According to MS-PBEl, the (11$\bar{2}$0) surface of HfPo in #194 (9.3 Å film) has a DOS within ~0.4 eV of E$_{F}$ of 0.610 states/eV per atom.
According to r²SCAN+SOC, indium substituting for scandium (In$_{\mathrm{Sc}}$) in scandium telluride ScTe$_{2}$ in #12 (1 in 10) (remark: doubtful: the cells may differ in a second way, such as a distortion that only some of them made, so their differences needn't come from the stated change) has a DOS within ~0.4 eV of E$_{F}$ of 0.185 states/eV per atom.
According to HISS, Zn substituting for B in a sheet of UB2O6 (1 in 6) (remark: doubtful) has an ionization potential of 9.56 eV.
At the vdW-DF2 level, zinc substituting for palladium (Zn$_{\mathrm{Pd}}$) (10-fold site) in Hf$_{2}$VPd$_{2}$Ni$_{2}$As$_{4}$ in #6 (1 in 6) (remark: doubtful: it includes the strain energy of another functional's geometry) shows an energy of substitution of 1.09 eV.
At the LAK level, a neutral vacancy on the tin sublattice (V$_{\mathrm{Sn}}$) in HfRhSn intermetallic in #190 (36-atom cell) shows a DOS within ~0.4 eV of E$_{F}$ of 0.399 states/eV per atom.
According to r2SCAN, Zn substituting for As in BaRh2SnAs in I4mm (1 in 5) has an energy of substitution of 1.34 eV.
According to r²SCAN+SOC, the tantalum niobium tungsten carbide TaNb$_{2}$WC$_{3}$ in #160 has a DOS within ~0.4 eV of E$_{F}$ of 0.404 states/eV per atom.
At the r²SCAN+rVV10 level, a neutral vacancy on the germanium sublattice (V$_{\mathrm{Ge}}$) (site 4 of 14) in ordered Sn$_{0.0625}$Ge$_{0.875}$Si$_{0.0625}$ in #160 (48-atom cell, from the pure elements) (remark: doubtful: it includes the strain energy of another functional's geometry) shows an E$_{form}$ of 2.57 eV.